Simulation summary

| compound | space group | case | theory | PBEsol+U+V band gap [eV] |
|---|---|---|---|---|
| trigonal BaMnTeO6 | P312 | element: Mn | PBEsol+U+V (U and V by linear response) | 2.97 |
| schafarzikite-type NiSb2O4 | - | element: Ni | PBEsol+U+V (U and V by linear response) | 2.18 |
| Cu2NiSiO5 | C2/m | element: Cu | PBEsol+U+V (U and V by linear response) | 2.85 |
| α-NaFeO2 | R-3m | element: Fe | PBEsol+U+V (U and V by linear response) | 2.17 |
| triclinic SrCaCo(PO4)2 | P-1 | element: Co | PBEsol+U+V (U and V by linear response) | 4.74 |
| double perovskite La2NiIrO6 | - | element: Ir | PBEsol+U+V (U and V by linear response) | 1.36 |